Relaxed structures from a DFT study of interstitial O near the interface of amorphous HfO2 on amorphous InGaZnO4

They can include metastable forms and reference structures, such as a clean host or a free molecule. Learned potentials proposed many of the starting structures, and made any amorphous part.

A periodic cell (Ga20Hf40In20O161Zn20, charge -2), relaxed in r2SCAN:
261
Lattice="11 0 0 0 11 0 0 0 26.3517" pbc="T T T"
O 7.959 1.037 0.043
O 6.137 8.381 0.08
In 1.803 9.309 0.229
O 5.271 0.055 0.459
O 4.434 5.713 0.456
Ga 0.906 4.352 0.715
O 3.509 8.259 0.7
O 10.408 5.587 0.838
In 9.596 2.145 0.925
Zn 5.337 2.001 1.008
O 0.281 7.956 1.117
O 7.699 9.765 1.521
Zn 7.073 7.501 1.579
O 7.254 5.416 1.715
In 4.923 9.551 1.831
O 0.826 10.28 1.843
In 1.947 1.031 1.916
O 1.907 5.389 1.95
In 9.77 9.574 1.875
O 0.842 2.852 1.982
Zn 7.37 0.577 2.084
O 3.735 2.12 2.152
Ga 9.072 5.5 2.221
O 6.755 2.391 2.325
In 3.738 6.571 2.287
O 8.877 7.452 2.286
Ga 0.741 6.781 2.473
O 9.369 0.801 2.643
O 9.31 3.645 2.631
Zn 2.999 3.748 2.812
O 5.477 7.739 2.771
O 3.287 10.439 2.827
Zn 6.34 4.15 2.965
O 2.06 7.832 3.14
O 4.6 4.764 3.394
O 5.93 10.844 3.369
O 10.541 5.917 3.609
Ga 1.697 9.623 3.58
Zn 4.325 0.938 3.697
In 0.175 3.835 3.813
Zn 8.301 2.42 3.919
O 10.437 9.269 3.929
O 1.319 0.613 4.086
O 2.078 4.009 4.508
In 9.233 7.572 4.52
In 10.301 0.335 4.644
O 7.79 5.945 4.553
In 5.931 7.171 4.75
O 3.818 6.736 4.768
Ga 6.94 10.366 4.807
O 7.419 8.645 4.925
O 6.848 3.264 4.985
O 10.192 2.594 5.142
O 8.267 0.65 5.218
O 3.857 1.792 5.339
O 2.174 9.404 5.412
In 3.794 4.704 5.463
Ga 7.356 4.762 5.921
Ga 3.089 7.906 5.951
In 2.146 0.653 6.097
Zn 5.549 2.099 6.083
O 6.029 0.054 6.243
O 5.731 5.585 6.272
O 9.978 7.457 6.47
O 0.122 10.749 6.516
O 4.848 8.383 6.58
Zn 0.522 8.703 6.726
Ga 10.701 2.945 6.915
Ga 7.885 0.891 7.118
O 1.927 7.178 7.122
O 0.126 4.705 7.201
O 1.272 2.117 7.391
O 8.374 4.781 7.445
Ga 4.982 10.048 7.377
O 3.465 4.344 7.468
Ga 9.814 5.979 7.519
O 6.602 2.16 7.689
Zn 5.609 6.923 7.703
O 3.289 10.694 7.652
O 9.327 2.05 7.808
Zn 1.84 5.395 7.873
O 8.605 10.423 7.939
In 10.543 0.189 8.531
O 7.192 7.239 8.716
O 0.744 9.193 8.66
O 5.892 10.331 8.905
Zn 2.183 2.214 9.102
In 7.822 3.293 9.055
Ga 4.329 4.433 9.175
O 4.536 6.325 9.171
Ga 2.481 10.036 9.228
O 10.319 6.425 9.264
In 7.642 9.165 9.262
Zn 5.374 1.187 9.458
O 1.436 0.45 9.599
O 4.024 2.661 9.624
O 2.378 5.245 9.909
Ga 10.984 8.089 9.894
O 3.592 8.742 9.908
O 6.151 4.404 10.051
O 9.931 0.775 10.404
O 6.989 1.785 10.365
Ga 3.119 6.979 10.393
O 9.395 8.8 10.46
O 4.006 0.237 10.645
O 9.153 3.8 10.584
In 6.306 6.54 10.555
Ga 9.644 5.548 10.747
O 1.565 2.589 10.977
O 1.393 7.663 11.002
O 6.464 8.809 11.083
Ga 4.764 9.633 11.143
Zn 0.64 0.762 11.403
Ga 1.684 4.348 11.444
In 8.278 0.69 11.538
O 8.185 6.325 11.556
O 4.476 6.714 11.755
In 3.591 1.915 11.903
Zn 6.454 3.139 11.874
O 0.055 5.147 11.907
O 3.321 4.051 12.296
In 8.625 8.295 12.404
O 0.894 10.076 12.535
In 9.755 3.302 12.659
O 5.478 1.611 12.815
Ga 1.142 8.289 12.817
O 4.214 9.479 12.912
O 8.63 10.272 12.947
O 10.744 1.544 13.036
O 7.965 2.227 12.955
Ga 4.326 5.373 12.993
O 6.048 4.59 13.247
O 10.46 7.552 13.277
O 2.506 1.234 13.547
O 2.072 6.751 13.473
Zn 10.374 10.66 13.65
Zn 7.552 5.842 13.701
O 7.185 7.686 13.745
Zn 5.561 8.508 13.779
O 0.872 3.901 13.868
O 9.226 4.859 13.958
Zn 2.921 10.399 14.067
Hf 0.236 5.804 14.165
Hf 6.593 1.452 14.548
Hf 1.069 2.092 14.615
O 4.254 5.701 14.813
O 1.724 8.866 14.839
O 8.107 0.352 15.347
Hf 2.985 7.304 15.344
O 4.89 2.454 15.386
O 0.139 0.221 15.452
O 7.363 3.08 15.49
Hf 5.649 4.344 15.536
O 4.71 8.386 15.535
O 10.136 2.695 15.603
O 5.59 -0.001 15.776
O 1.614 5.849 15.823
O 7.173 5.606 15.906
O 10.152 6.023 15.942
Hf 8.955 4.376 16.092
O 2.836 10.864 16.072
O 2.227 2.571 16.21
Hf 9.465 1.035 16.469
Hf 1.157 9.797 16.734
Hf 4.197 1.171 16.757
O 7.494 8.021 16.921
Hf 5.912 9.277 16.98
O 2.345 7.953 17.241
O 10.698 8.252 17.183
Hf 0.54 6.429 17.434
O 5.283 4.52 17.466
O 10.897 4.22 17.576
O 10.174 10.602 17.768
Hf 1.724 3.358 17.919
O 8.277 4.627 17.985
Hf 6.721 6.22 18.047
O 5.809 1.635 18.093
O 5.146 7.675 18.093
Hf 8.936 8.764 18.16
O 9.137 1.94 18.29
O 7.421 10.197 18.33
O 4.699 10.268 18.416
O 3.403 2.289 18.504
O 1.961 10.323 18.485
O 2.112 5.278 18.61
O 0.827 1.926 18.96
Hf 3.454 8.603 19.035
Hf 5.256 3.354 19.196
Hf 9.745 3.73 19.213
O 8.133 7.202 19.229
O 10.562 6.138 19.305
Hf 6.31 0.41 19.721
Hf 9.887 0.477 19.655
O 5.844 5.402 19.742
O 1.627 7.833 19.778
Hf 2.561 0.8 19.858
O 9.975 9.172 19.949
O 6.846 2.573 20.236
Hf 1.355 5.844 20.411
O 4.582 1.287 20.502
O 8.637 4.754 20.516
O 8.179 0.128 20.717
O 0.431 4.072 20.67
O 4.237 7.672 20.699
O 3.009 9.953 20.68
O 0.569 0.215 20.814
O 9.681 2.244 20.783
O 4.167 3.882 20.817
Hf 9.24 6.617 20.908
Hf 0.751 9.146 21.119
O 2.297 2.066 21.474
O 6.03 9.97 21.453
Hf 4.707 5.78 21.56
Hf 7.594 3.593 21.808
O 0.119 7.049 21.775
Hf 0.386 2.334 21.884
O 7.962 7.832 21.863
O 2.554 5.95 22.004
O 6.53 5.244 22.296
Hf 4.231 9.23 22.28
Hf 7.941 9.8 22.319
Hf 4.17 2.373 22.353
O 2.104 8.697 22.638
O 10.123 9.55 22.586
O 4.042 0.233 22.877
O 6.212 2.462 22.922
O 8.941 5.571 22.857
O 5.137 7.408 23.109
O 4.187 4.322 23.231
O 8.785 2.89 23.301
O 0.612 0.868 23.476
O 0.449 3.458 23.541
Hf 1.569 6.97 23.474
Hf 7.269 6.751 23.576
O 8.554 0.147 23.95
O 7.306 8.81 24.07
O 3.321 2.147 24.337
Hf 9.714 4.444 24.398
Hf 10.419 10.448 24.383
O 4.004 9.268 24.544
O 6.166 0.331 24.568
Hf 7.37 2.002 24.597
O 0.113 6.046 24.597
O 2.978 6.353 24.728
Hf 4.171 0.251 24.886
O 5.933 5.842 24.901
O 0.65 8.647 24.899
Hf 1.241 2.067 25.014
Hf 4.04 4.344 25.188
O 8.527 6.391 25.244
Hf 4.615 7.41 25.355
O 8.254 3.635 25.635
O 5.612 3.072 25.755
Hf 7.302 10.026 25.775
O 10.85 0.794 25.948
O 10.771 3.32 25.936
Hf 10.193 7.304 25.873
O 9.337 9.271 25.89
O 2.282 3.717 25.999
O 2.43 0.39 26.114
Zn 6.835 4.813 26.29

A periodic cell (Ga20Hf40In20O161Zn20, charge -1, net moment 1 μB), relaxed in r2SCAN:
261
Lattice="11 0 0 0 11 0 0 0 26.3517" pbc="T T T"
O 7.965 1.042 0.046
O 6.134 8.385 0.079
In 1.796 9.315 0.232
O 5.267 0.061 0.464
O 4.426 5.717 0.452
Ga 0.903 4.347 0.717
O 3.504 8.264 0.695
O 10.405 5.583 0.831
In 9.612 2.134 0.934
Zn 5.323 2.006 1.012
O 0.276 7.953 1.118
O 7.696 9.767 1.52
Zn 7.061 7.497 1.58
O 7.246 5.415 1.708
In 4.916 9.555 1.832
O 0.816 10.282 1.846
In 1.945 1.032 1.919
In 9.764 9.565 1.875
O 0.82 2.841 1.98
O 1.898 5.379 1.965
Zn 7.356 0.578 2.083
O 3.727 2.127 2.169
Ga 9.066 5.495 2.212
O 6.734 2.391 2.345
In 3.726 6.575 2.275
O 8.864 7.448 2.29
Ga 0.732 6.78 2.479
O 9.299 3.644 2.635
O 9.352 0.805 2.654
Zn 3 3.753 2.837
O 5.462 7.738 2.773
O 3.278 10.44 2.828
Zn 6.32 4.161 2.954
O 2.054 7.831 3.146
O 4.592 4.785 3.415
O 5.922 10.842 3.381
O 10.529 5.914 3.61
Ga 1.691 9.622 3.585
Zn 4.314 0.935 3.706
In 0.165 3.832 3.811
Zn 8.274 2.421 3.913
O 10.423 9.265 3.93
O 1.305 0.609 4.093
O 2.067 3.993 4.531
In 9.212 7.569 4.516
In 10.281 0.334 4.636
O 7.762 5.943 4.556
O 3.798 6.745 4.803
In 5.909 7.162 4.752
Ga 6.923 10.361 4.822
O 7.395 8.637 4.947
O 6.838 3.251 5.013
O 8.252 0.644 5.234
O 10.195 2.594 5.156
O 3.836 1.764 5.362
O 2.176 9.416 5.424
In 3.767 4.72 5.493
Ga 7.337 4.764 5.926
Ga 3.074 7.916 5.983
In 2.127 0.635 6.1
Zn 5.533 2.099 6.085
O 6.023 0.047 6.274
O 5.708 5.576 6.293
O 9.966 7.459 6.465
O 0.098 10.729 6.508
O 4.821 8.394 6.623
Zn 0.501 8.705 6.742
Ga 10.676 2.956 6.927
Ga 7.857 0.892 7.127
O 0.121 4.7 7.247
O 1.903 7.196 7.156
O 8.368 4.791 7.445
Ga 4.955 10.059 7.408
O 1.189 2.031 7.475
O 3.421 4.339 7.503
Ga 9.81 5.99 7.523
O 6.559 2.152 7.719
Zn 5.59 6.923 7.715
O 3.264 10.731 7.706
O 9.291 2.065 7.809
Zn 1.821 5.422 7.923
O 8.604 10.461 7.996
In 10.559 0.231 8.506
O 7.188 7.22 8.715
O 0.751 9.242 8.677
O 5.881 10.319 8.936
In 7.809 3.315 9.041
Zn 2.172 2.23 9.126
Ga 4.296 4.442 9.208
O 4.526 6.327 9.197
In 7.639 9.143 9.25
O 10.327 6.48 9.258
Ga 2.486 10.043 9.28
Zn 5.382 1.207 9.435
O 1.422 0.449 9.718
O 4.004 2.664 9.656
Ga 10.992 8.141 9.92
O 3.6 8.74 9.932
O 2.381 5.239 9.973
O 6.135 4.395 10.079
O 9.96 0.892 10.387
O 7.002 1.791 10.362
Ga 3.116 6.983 10.438
O 9.392 8.848 10.464
O 4.014 0.242 10.633
O 9.151 3.832 10.559
In 6.305 6.536 10.565
Ga 9.645 5.58 10.718
O 1.55 2.596 11.007
O 1.399 7.7 11.026
O 6.478 8.784 11.083
Ga 4.803 9.645 11.118
Zn 0.635 0.799 11.437
In 8.285 0.688 11.512
Ga 1.679 4.353 11.529
O 8.191 6.34 11.551
O 4.485 6.711 11.789
In 3.619 1.904 11.905
Zn 6.47 3.149 11.868
O 0.038 5.186 11.896
O 3.339 4.023 12.327
In 8.63 8.3 12.396
O 0.668 10.055 12.425
In 9.755 3.339 12.62
O 5.501 1.61 12.815
O 7.989 2.23 12.938
Ga 1.14 8.328 12.851
O 4.268 9.518 12.9
O 8.545 10.284 12.935
O 10.708 1.522 12.971
Ga 4.354 5.349 13.003
O 6.073 4.578 13.257
O 10.459 7.57 13.315
O 2.452 1.16 13.479
O 2.061 6.737 13.458
Zn 7.558 5.849 13.737
Zn 10.28 10.647 13.692
O 0.864 3.874 13.775
O 7.211 7.692 13.76
Zn 5.586 8.506 13.758
O 9.23 4.855 13.958
Hf 0.223 5.805 14.15
Zn 3.076 10.419 14.144
Hf 6.627 1.428 14.539
Hf 1.085 2.086 14.608
O 1.778 8.904 14.749
O 4.261 5.672 14.825
O 8.153 0.334 15.329
Hf 2.991 7.284 15.309
O 0.151 0.222 15.417
O 4.919 2.412 15.396
O 10.168 2.683 15.549
O 7.391 3.046 15.499
Hf 5.662 4.311 15.544
O 4.711 8.375 15.504
O 5.63 10.96 15.749
O 1.604 5.845 15.797
O 7.187 5.578 15.893
O 10.149 6.019 15.935
Hf 8.971 4.363 16.094
O 2.847 10.89 16.075
O 2.206 2.629 16.157
Hf 9.485 1.044 16.465
Hf 1.164 9.795 16.725
Hf 4.279 1.121 16.793
O 7.511 7.992 16.914
Hf 5.93 9.238 16.965
O 2.344 7.968 17.19
O 10.708 8.255 17.158
Hf 0.542 6.426 17.421
O 5.304 4.499 17.467
O 10.9 4.205 17.552
O 10.196 10.604 17.742
Hf 1.74 3.361 17.898
O 8.289 4.628 17.98
O 5.857 1.624 18.097
Hf 6.739 6.199 18.052
O 5.15 7.664 18.077
Hf 8.945 8.757 18.154
O 9.153 1.946 18.273
O 7.425 10.176 18.322
O 4.695 10.274 18.358
O 3.421 2.277 18.465
O 1.959 10.318 18.466
O 2.113 5.282 18.585
O 0.848 1.919 18.931
Hf 3.46 8.601 19.02
Hf 5.272 3.342 19.207
Hf 9.766 3.73 19.214
O 8.142 7.201 19.23
O 10.567 6.128 19.289
Hf 9.914 0.475 19.642
Hf 6.341 0.404 19.735
O 5.858 5.392 19.739
O 1.636 7.832 19.748
Hf 2.574 0.804 19.844
O 9.993 9.181 19.925
O 6.864 2.569 20.247
Hf 1.365 5.844 20.398
O 4.598 1.296 20.481
O 8.646 4.746 20.508
O 8.204 0.124 20.706
O 0.449 4.068 20.654
O 4.244 7.672 20.681
O 3.032 9.955 20.652
O 0.59 0.211 20.8
O 9.71 2.236 20.767
O 4.168 3.882 20.81
Hf 9.245 6.608 20.908
Hf 0.759 9.144 21.105
O 6.044 9.976 21.435
O 2.308 2.062 21.459
Hf 4.708 5.783 21.558
Hf 7.6 3.605 21.819
O 0.127 7.049 21.755
Hf 0.4 2.33 21.886
O 7.978 7.831 21.861
O 2.558 5.955 21.993
O 6.529 5.25 22.294
Hf 4.238 9.233 22.271
Hf 7.956 9.799 22.318
Hf 4.178 2.375 22.352
O 2.114 8.699 22.618
O 10.132 9.552 22.572
O 8.938 5.558 22.846
O 4.057 0.235 22.867
O 6.218 2.469 22.925
O 5.138 7.413 23.096
O 4.188 4.322 23.226
O 8.799 2.882 23.292
O 0.62 0.867 23.47
O 0.46 3.459 23.537
Hf 1.574 6.975 23.469
Hf 7.27 6.754 23.575
O 8.56 0.144 23.948
O 7.305 8.813 24.063
O 3.323 2.146 24.329
Hf 9.721 4.441 24.394
Hf 10.427 10.446 24.379
O 4.007 9.271 24.534
O 6.17 0.333 24.573
Hf 7.38 2 24.596
O 0.114 6.048 24.583
O 2.98 6.356 24.718
Hf 4.175 0.251 24.883
O 5.93 5.851 24.898
O 0.656 8.647 24.892
Hf 1.246 2.065 25.013
Hf 4.037 4.347 25.186
O 8.532 6.396 25.232
Hf 4.614 7.416 25.352
O 8.248 3.643 25.616
O 5.606 3.078 25.761
Hf 7.306 10.026 25.774
O 10.856 0.787 25.942
O 10.77 3.314 25.931
Hf 10.197 7.302 25.866
O 9.34 9.269 25.885
O 2.282 3.715 26.002
O 2.435 0.393 26.115
Zn 6.829 4.81 26.282

A periodic cell (Ga20Hf40In20O161Zn20), relaxed in r2SCAN:
261
Lattice="11 0 0 0 11 0 0 0 26.3517" pbc="T T T"
O 7.871 1.043 0.04
O 6.057 8.402 0.072
In 1.712 9.341 0.224
O 4.374 5.719 0.421
O 5.175 0.094 0.473
Ga 0.866 4.355 0.717
O 3.429 8.288 0.663
In 9.504 2.175 0.884
O 10.378 5.622 0.888
Zn 5.229 2.034 0.986
O 0.201 7.99 1.118
O 7.614 9.789 1.525
Zn 6.981 7.502 1.556
O 7.173 5.428 1.689
In 4.843 9.58 1.826
In 1.882 1.062 1.921
In 9.689 9.583 1.854
O 0.742 10.316 1.853
O 0.773 2.869 1.997
O 1.843 5.391 1.98
Zn 7.246 0.589 2.091
O 3.664 2.176 2.208
Ga 8.989 5.528 2.235
In 3.633 6.624 2.174
O 6.624 2.424 2.334
O 8.776 7.474 2.303
Ga 0.649 6.793 2.468
O 9.231 3.679 2.633
O 9.238 0.879 2.66
O 5.365 7.756 2.754
O 3.202 10.463 2.83
Zn 2.957 3.803 2.898
Zn 6.188 4.206 2.918
O 1.985 7.84 3.145
O 4.511 4.941 3.473
O 5.846 10.856 3.459
O 10.46 5.952 3.639
Ga 1.626 9.633 3.589
Zn 4.234 0.948 3.713
Zn 8.157 2.45 3.83
In 0.107 3.87 3.792
O 10.321 9.313 3.924
O 1.216 0.624 4.11
O 7.693 5.986 4.513
In 9.124 7.627 4.516
In 10.176 0.387 4.61
O 2.004 4.041 4.584
In 5.822 7.158 4.703
Ga 6.799 10.382 4.938
O 6.764 3.297 4.973
O 3.728 6.915 5.014
O 7.273 8.65 5.024
O 10.195 2.642 5.179
O 8.146 0.683 5.262
O 3.747 1.724 5.397
O 2.098 9.476 5.458
In 3.642 4.883 5.551
Ga 7.282 4.808 5.877
In 2.028 0.63 6.105
Zn 5.419 2.205 6.052
Ga 3.057 8.093 6.209
O 5.669 5.619 6.31
O 5.985 0.091 6.468
O 9.927 7.55 6.467
O 10.942 10.742 6.512
Zn 0.41 8.817 6.773
Ga 10.638 3.063 6.925
O 4.76 8.554 6.892
Ga 7.723 1.028 7.115
O 0.103 4.782 7.357
O 8.378 4.899 7.358
O 1.823 7.467 7.407
O 0.999 1.931 7.599
O 3.289 4.516 7.559
Ga 9.796 6.111 7.553
O 9.206 2.169 7.748
O 6.472 2.367 7.652
Zn 5.613 6.982 7.714
Ga 4.872 10.214 7.665
O 3.128 10.804 7.779
Zn 1.741 5.638 8.075
O 8.405 10.612 8.101
In 10.377 0.398 8.449
O 7.257 7.236 8.679
In 7.862 3.526 8.936
O 0.639 9.581 8.867
Zn 2.006 2.306 9.15
Ga 4.199 4.567 9.241
O 4.562 6.451 9.245
O 10.344 6.664 9.285
In 7.657 9.137 9.272
Ga 2.4 10.042 9.329
O 5.633 10.606 9.314
Zn 5.515 1.611 9.396
O 3.893 2.717 9.57
O 6.099 4.438 10.014
O 2.409 5.445 10.04
O 3.696 8.931 9.998
O 7.281 1.952 10.14
Ga 10.974 8.312 10.054
O 2.209 0.498 10.396
O 10.076 0.861 10.421
O 9.23 3.953 10.473
Ga 3.202 7.165 10.52
In 6.362 6.535 10.566
O 9.34 8.946 10.589
Ga 9.695 5.695 10.741
O 1.299 2.847 10.9
O 6.573 8.697 11.044
O 1.456 7.905 11.073
Ga 5.058 9.784 11.117
In 8.233 0.621 11.345
Zn 0.601 0.512 11.571
O 5.254 1.586 11.634
Ga 1.676 4.516 11.572
O 8.225 6.366 11.593
In 3.207 1.982 11.653
Zn 6.563 3.184 11.741
O 0.043 5.315 11.921
O 4.564 6.766 11.851
O 5.938 0.359 12.053
O 3.409 4.042 12.15
In 9.85 3.204 12.409
In 8.634 8.368 12.542
O 0.315 9.902 12.599
O 4.234 9.417 12.753
O 7.934 2.163 12.851
Ga 4.436 5.295 12.915
Ga 1.085 8.286 12.978
O 8.261 10.427 13.01
O 6.135 4.519 13.141
O 10.75 1.512 13.159
O 2.617 1.017 13.37
O 10.415 7.467 13.41
O 2.052 6.668 13.461
O 1.097 3.853 13.604
Zn 5.521 8.313 13.616
Zn 7.742 5.731 13.677
O 7.201 7.572 13.776
Zn 10.157 10.683 13.906
O 9.386 4.58 13.953
Hf 0.243 5.689 14.14
Zn 3.275 10.311 14.15
Hf 7.306 0.936 14.546
Hf 1.329 2.071 14.498
O 4.275 5.543 14.75
O 1.873 8.838 14.744
O 5.553 2.235 15.046
Hf 3.021 7.156 15.307
Hf 5.659 4.209 15.383
O 4.731 8.263 15.415
O 8.796 10.845 15.391
O 0.518 0.268 15.511
O 7.342 5.15 15.645
O 8.302 2.331 15.676
O 5.973 10.815 15.689
O 1.649 5.663 15.831
O 2.779 2.594 15.875
O 10.954 2.752 15.931
O 10.187 5.958 15.913
O 3.192 10.768 16.051
Hf 9.167 4.22 16.164
Hf 9.837 1.111 16.539
Hf 4.46 1.224 16.515
Hf 1.271 9.723 16.68
O 7.529 7.811 16.881
Hf 5.975 9.083 16.926
O 10.78 8.23 17.094
O 2.393 7.843 17.161
O 5.372 4.303 17.326
Hf 0.576 6.387 17.431
Hf 1.718 3.305 17.517
O 10.865 4.305 17.675
O 10.285 10.558 17.794
O 5.833 1.498 18.004
O 8.295 4.57 17.952
O 5.138 7.479 17.988
Hf 6.758 6.08 18.104
Hf 8.985 8.674 18.099
O 9.25 1.915 18.311
O 3.429 2.26 18.281
O 7.508 10.068 18.264
O 2.098 10.247 18.375
O 4.886 10.03 18.479
O 2.097 5.111 18.558
O 0.954 1.929 18.699
Hf 3.511 8.501 18.999
Hf 5.201 3.226 19.139
O 8.116 7.14 19.221
Hf 9.783 3.705 19.287
O 10.575 6.153 19.314
Hf 6.263 0.242 19.657
Hf 9.818 0.38 19.653
Hf 2.556 0.81 19.691
O 5.826 5.283 19.691
O 1.654 7.751 19.699
O 9.972 9.04 19.91
O 6.82 2.502 20.162
O 4.549 1.262 20.369
Hf 1.363 5.748 20.359
O 8.634 4.731 20.544
O 2.983 9.909 20.611
O 8.117 0.041 20.674
O 0.573 0.162 20.667
O 0.382 4.031 20.718
O 4.25 7.602 20.661
O 9.711 2.142 20.776
O 4.149 3.829 20.78
Hf 9.242 6.634 20.918
Hf 0.795 9.093 21.031
O 2.268 2.011 21.369
O 5.976 9.943 21.428
Hf 4.661 5.724 21.558
Hf 7.48 3.553 21.736
O 0.137 7.035 21.746
O 7.91 7.828 21.837
Hf 0.387 2.257 21.883
O 2.528 5.921 21.974
Hf 4.179 9.222 22.246
Hf 4.11 2.331 22.308
O 6.498 5.23 22.273
Hf 7.894 9.78 22.319
O 10.066 9.576 22.532
O 2.076 8.676 22.601
O 4.007 0.224 22.834
O 6.139 2.412 22.877
O 8.941 5.652 22.866
O 5.085 7.402 23.093
O 8.683 2.924 23.246
O 4.144 4.289 23.196
Hf 1.519 6.952 23.439
O 0.606 0.826 23.458
O 0.388 3.411 23.531
Hf 7.237 6.747 23.559
O 8.496 0.15 23.942
O 7.269 8.792 24.071
O 3.247 2.129 24.29
Hf 9.674 4.426 24.349
Hf 10.371 10.433 24.346
O 3.943 9.272 24.51
O 6.1 0.313 24.569
Hf 7.302 1.992 24.568
O 0.079 6.029 24.599
O 2.941 6.333 24.691
Hf 4.106 0.247 24.86
O 5.886 5.841 24.874
O 0.591 8.644 24.874
Hf 1.185 2.066 25.015
Hf 3.988 4.346 25.159
O 8.472 6.37 25.265
Hf 4.565 7.419 25.303
O 8.228 3.602 25.619
O 5.558 3.072 25.722
Hf 7.254 10.027 25.77
O 10.766 0.811 25.912
O 10.73 3.352 25.936
Hf 10.144 7.29 25.862
O 9.282 9.271 25.889
O 2.248 3.697 26.006
O 2.367 0.407 26.117
Zn 6.83 4.826 26.242
